Mo2 S5 Se3 Ta2 (space group Pm, no. 6) | PBE+D3(BJ) | formation enthalpy: -0.94 eV atom⁻¹
Fe1 O2 S2 Ta1 (space group P2/m, no. 10) | LAK (remark: doubtful: it includes the strain energy of another functional's geometry) | formation enthalpy: -1.56 eV atom⁻¹